Simulation summary

Within HSE06, Br substituting for C in 3C-silicon carbide (space group F$\bar{4}$3m) (each chemical potential set to the energy per atom of the pure element) (remark: not checked against measurements) is found to have an E$_{form}$ (E$_F$ at midgap) of 4.92 eV, a q minimizing the formation energy E$_f$(q) at E$_F$ = E$_g$/2 above the VBM of 3 e, a formation energy in the +3 charge state with the Fermi level at the valence band maximum of 1.58 eV, a formation energy in the +2 charge state with the Fermi level at the valence band maximum of 2.97 eV and a formation energy in the +1 charge state with the Fermi level at the valence band maximum of 4.68 eV.